DFT results

HSE gives the (111) facet of spinel MgY<sub>2</sub>Se<sub>4</sub> (terminated by half a plane of Y over Mg, from the bulk band edges) an electron affinity (EA) of 3.29 eV.
r²SCAN predicts that the (110) facet of beta-SiC (terminated by SiC over SiC, from the bulk band edges) has an electron affinity (EA) of 4.48 eV. Experiment gives SiC (cubic, F-43m) an electron affinity of 4 eV (300 K, electron photoemission).
HSE predicts that the (001) facet of double perovskite MoNiSr<sub>2</sub>O<sub>6</sub> [I4/m, #87] (terminated by NiMoO<sub>4</sub> over Sr<sub>2</sub>O<sub>2</sub>, from the bulk band edges) has an electron affinity (EA) of 3.56 eV.
r²SCAN gives the (001) facet of Ruddlesden–Popper TiPrNaO<sub>4</sub> (terminated by Na over O, from the bulk band edges) (remark: 4f levels left out) an electron affinity (EA) of 2.02 eV.
r²SCAN predicts that the (011) surface of SrSeO3 [Pnma] (ending in O over Sr, from the bulk band edges) has an electron affinity (EA) of 1.84 eV.
r²SCAN gives the (101) surface of MgSn2O3 [Pnma] (ending in Sn (out of SnO) over O (out of Sn2O), Sn, O, Mg, O, 2 Sn (out of Sn2O), O (out of SnO) and O, from the bulk band edges) an electron affinity (EA) of 3.69 eV.
HSE gives the (100) facet of HgCu<sub>2</sub>SiTe<sub>2</sub>Se<sub>2</sub> [C2, #5] (terminated by half a plane of Cu over Te, from the bulk band edges) an electron affinity (EA) of 4.09 eV.
r2SCAN+U gives the (11-20) facet of InNi<sub>2</sub>SbO<sub>6</sub> [R3, #146] (terminated by O over O, O and Ni<sub>2</sub>InSb, from the bulk band edges) an electron affinity (EA) of 5.40 eV.
HSE predicts that the (001) surface of CaAlF5 [P21/c] (ending in F over F and Al, from the bulk band edges) has an electron affinity (EA) of 0.54 eV.
r2SCAN+rVV10 gives the (100) facet of ordered Ba<sub>2</sub>SiTe<sub>2.5</sub>Se<sub>1.5</sub> [P1, #1] (terminated by Se (out of TeSe) over Ba<sub>2</sub>SiTe<sub>2</sub> and 2 Se, from the bulk band edges) an electron affinity (EA) of 3.54 eV.
r²SCAN gives the (100) surface of K2Zn3(SeO3)4 [C2/c] (ending in K over Se, from the bulk band edges) an electron affinity (EA) of 0.84 eV.
HSE predicts that the (110) facet of kononovite (NaMgSO<sub>4</sub>F) (terminated by O over NaSO, from the bulk band edges) has an electron affinity (EA) of 1.48 eV.
HSE predicts that the (100) surface of Zn4P6N12Se [I-43m] (ending in 2 N over P4Se, from the bulk band edges) has an electron affinity (EA) of 2.49 eV.
r²SCAN predicts that the (100) surface of MgTa2N4 [Cmcm] (ending in 0.5 N (out of MgTa2N4) over MgTa2N3.5 (out of MgTa2N4) and MgTa2N4, from the bulk band edges) has an electron affinity (EA) of 5.46 eV.
HSE gives the (101) facet of ZnSrSbF [P4/nmm, #129] (terminated by Sr over ZnF, from the bulk band edges) an electron affinity (EA) of 2.31 eV.
r2SCAN+rVV10 predicts that the (101) surface of RbGdTe4 [P4/nbm] (ending in Te over Te and RbGd, from the bulk band edges) has an electron affinity (EA) of 3.41 eV.
HSE predicts that the (210) surface of cubic BaZrO3 [Pm-3m] (ending in half a plane of BaO over ZrO2, from the bulk band edges) has an electron affinity (EA) of 0.70 eV.
HSE gives the (010) facet of C<sub>14</sub>H<sub>12</sub>CdN<sub>8</sub>S<sub>2</sub> [P-1, #2] (terminated by H over H and C, from the bulk band edges) an electron affinity (EA) of 3.38 eV.
HSE gives the (011) facet of La<sub>2</sub>LiHO<sub>3</sub> [Immm, #71] (terminated by half a plane of LiH over O, from the bulk band edges) an electron affinity (EA) of 2.21 eV.
r²SCAN gives the (001) facet of LiHSeO<sub>3</sub> [P2<sub>1</sub>2<sub>1</sub>2<sub>1</sub>, #19] (terminated by O over H, from the bulk band edges) an electron affinity (EA) of 1.86 eV.
HSE predicts that the (010) facet of olivine-type Ca<sub>2</sub>GeS<sub>4</sub> (terminated by half a plane of Ca over S, from the bulk band edges) has an electron affinity (EA) of 2.18 eV.
HSE predicts that the (11-1) facet of CaK<sub>3</sub>HP<sub>2</sub>O<sub>8</sub> [C2/m, #12] (terminated by half a plane of K over O, from the bulk band edges) has an electron affinity (EA) of -1.04 eV.
r²SCAN gives the (11-20) facet of GaCoLa<sub>3</sub>S<sub>7</sub> [P6<sub>3</sub>, #173] (terminated by half a plane of S over half a plane of Co<sub>2</sub>Ga<sub>2</sub>S<sub>2</sub>, half a plane of S, La, 2 S, S, LaS, La, La, LaS, S, 2 S, La and 2 S, from the bulk band edges) an electron affinity (EA) of 4.53 eV.
r²SCAN predicts that the (001) facet of Al<sub>2</sub>GaBiO<sub>6</sub> [C2/c, #15] (terminated by O over O and Al, from the bulk band edges) has an electron affinity (EA) of 3.39 eV.
r²SCAN gives the (20-1) facet of ZnCu<sub>2</sub>GeTeS<sub>3</sub> [Cm, #8] (terminated by Zn over 2 S, from the bulk band edges) an electron affinity (EA) of 5.04 eV.
HSE gives the (100) facet of ordered Mg<sub>0.5</sub>Cd<sub>0.5</sub>S [P-4m2, #115] (terminated by CdS over MgS, from the bulk band edges) an electron affinity (EA) of 3.93 eV.
r2SCAN+rVV10 gives the (100) facet of Tl<sub>6</sub>SCl<sub>4</sub> [P4/mnc, #128] (terminated by half a plane of Tl<sub>2</sub>S over Tl, from the bulk band edges) an electron affinity (EA) of 3.03 eV.
r²SCAN gives the (0001) surface of Ba3SrNb2O9 [P-3m1] (ending in half a plane of Sr over BaO3, from the bulk band edges) an electron affinity (EA) of -0.69 eV.
HSE predicts that the (01-15) facet of CaAg<sub>2</sub>C<sub>2</sub>O<sub>6</sub> [R-3, #148] (terminated by O over O and O, from the bulk band edges) has an electron affinity (EA) of 3.18 eV.
r2SCAN+rVV10 predicts that the (311) surface of cubic K2SnBr6 [Fm-3m] (ending in Br (out of KBr3) over KBr2 (out of KBr3) and Sn, from the bulk band edges) has an electron affinity (EA) of 5.38 eV.
HSE gives the (101) facet of α-WO<sub>3</sub> [P4/nmm, #129] (terminated by half a plane of O over O, from the bulk band edges) an electron affinity (EA) of 7.76 eV. Measurements on WO3 (P21/c) find an electron affinity of 6.4 eV.
HSE gives the (010) facet of ordered Cs<sub>0.75</sub>Na<sub>0.25</sub>Pb [Cmcm, #63] (terminated by Cs over 2 Pb, from the bulk band edges) an electron affinity (EA) of 1.50 eV.